At the DFT-PBE level, Ti4ReOs2Pt (I4/mmm) shows a density of 13.10 g/cm3, a formation energy with respect to competing phases of 23 meV/atom, a cohesive energy of 7.09 eV per atom and a density of states at the Fermi level of 0.46 per eV per atom. At the r²SCAN+rVV10 level, VO(PO4) (P4/n) shows a G of 49 GPa and an E-modulus of 111 GPa. According to hybrid DFT (HSE06), FeF2 (P-3m1) has a calculated E_g (direct) of 3.74 eV. According to r²SCAN+U, NaMnO2 (R-3) has a magnetic moment per atom of 0.00 Bohr magnetons per atom. At the HSEsol level, monoclinic Cu2SiS3 shows a ΔE_f of -0.61 eV per atom. At the DFT (r2SCAN) level, TlBAs2 (I-42d) shows a density of 7.41 g/cm3, a formation energy with respect to competing phases of 230 meV/atom and a cohesive energy of 3.35 eV per atom. At the hybrid DFT (HSE06) level, BaPbBr4 (P21/m) shows a calculated bandgap energy of 4.02 eV. At the DFT (r2SCAN) level, YHf2TiN4 (P63/mmc) shows a ΔE_f of -1.88 eV per atom. According to DFT (r2SCAN), Ni2O2F (C2/m) has a ΔE_f of -1.36 eV per atom. According to DFT (r2SCAN), Pt5CdAs (P4/mmm) has a magnetic moment per atom of 0.00 Bohr magnetons per atom. At the r²SCAN+U level, Li3NiFe5F18 (P321) shows a calculated bandgap energy of 0.81 eV. According to r²SCAN+rVV10, ordered Cs1.25Rb0.75CaCl4 (Pmc21) has a magnetic moment per atom of 0.00 Bohr magnetons per atom. According to r²SCAN+rVV10, U2RuSb4 (P-4m2) has a maximum atomic magnetic moment μ_max of 2.24 μ_B, a μ_0M of 0.00 T, an absolute spin polarisation at the Fermi level of 0.0 % and an energy advantage of parallel spin alignment over the best alternative arrangement of -27 meV per magnetic atom. At the DFT (r2SCAN) level, TaBeGe (P63/mmc) shows a magnetic moment per atom of 0.00 Bohr magnetons per atom. According to DFT (r2SCAN), NaAg3O4 (C2/m) has a ΔE_f of -0.45 eV per atom. According to DFT (r2SCAN), Fe3Ni (P4/mmm) has a maximum atomic magnetic moment μ_max of 3.02 μ_B, a μ_0M of 2.33 T, an absolute spin polarisation at the Fermi level of 51 % and an energy advantage of parallel spin alignment over the best alternative arrangement of 150 meV per magnetic atom. At the r²SCAN+rVV10 level, LuI2 (P-3m1) shows a density of 7.02 g/cm3, a formation energy with respect to competing phases of 138 meV/atom, a cohesive energy of 3.73 eV per atom and a density of states at the Fermi level of 0.52 per eV per atom. According to r²SCAN+U, FeMoF6 (P2/c) has a magnetic moment per atom of 0.00 Bohr magnetons per atom. At the DFT-PBE level, MgAu2Ga (Fm-3m) shows a density of 11.45 g/cm3, a formation energy with respect to competing phases of 45 meV/atom, a cohesive energy of 2.94 eV per atom and a density of states at the Fermi level of 0.30 per eV per atom. At the r²SCAN+rVV10 level, NaPd2AlO6 (R3) shows a density of 5.79 g/cm3, a formation energy with respect to competing phases of 90 meV/atom and a cohesive energy of 4.47 eV per atom. At the diffusion Monte Carlo on cohesion (with LDA's fixed nodes, against r²SCAN) level, Zr2N2S (P-3m1) shows a DMC correction to the cohesive energy of 0.19 eV per atom. At the r²SCAN+rVV10 level, CaGdAgS3 (C2/m) shows a density of 5.02 g/cm3, a formation energy with respect to competing phases of 20 meV/atom and a cohesive energy of 4.98 eV per atom. At the r²SCAN+rVV10 level, SnP4F2 (Pm) shows a lowest Γ-point optical vibrational wavenumber of 34 cm-1 and a highest Γ-point phonon frequency including LO–TO splitting of 468 cm-1. According to DFT (r2SCAN), Ti5In (Cmmm) has a bulk elastic modulus of 108 GPa.